| compound | symmetry | system | theory | remark | isotropic HFCC of ⁸⁹Y [MHz] | A_dip(⁸⁹Y) (A∥ = A_iso + 2A_dip) [MHz] |
|---|---|---|---|---|---|---|
| aluminum nitride (AlN) | - | N–Y complex (Nᵢ–Y_Al), charge +2, spin 1/2, about C1 symmetry, nucleus: Y with 6 N at 2.11 to 3.10 Å, part of the defect, 2.35 Å from the atom with the most spin | r²SCAN on HSE06 geometries | the isotropic part lacks core polarization | 4.29 | -0.62 |
| monoclinic HfO2 | P21/c | Sc on Hf's site next to Y on Hf's site, charge -1, spin 1/2, about C1 symmetry, nucleus: Y with 7 O at 2.18 to 2.37 Å, part of the defect, 3.63 Å from the atom with the most spin | HSE06 | this charge is never the stable one; the isotropic part lacks core polarization | 0.54 | 0.06 |